DFT results

Calculations on an O atom (bonded to 2 In and 2 Ga; to 1 In and 2 Ga without the defect; 2.70 Å from the defect) at an O vacancy holding one H (charge -1; as H on metal; the missing O was bonded to 2 Ga and 1 Zn; nearest metals Zn at 1.5 Å, Ga at 1.7 Å, Ga at 2.1 Å, In at 3.3 Å and In at 3.8 Å) in a-InGaZnO₄ (low density, 5.24 g/cc) with r²SCAN (remark: not checked against measurements; a learned potential made the glass; metals trap two of the electrons, and in HSE06 such forms are almost never as stable as charge +1; without the cell's charged background, about 0.2 eV higher per unit of positive charge; with the core hole its sign may differ) yield an O 1s binding energy shift without final-state effects, relative to the O average in the defect-free film of -0.28 eV and an O 1s BE shift (initial state only, same atom, defective minus pristine) of -0.47 eV.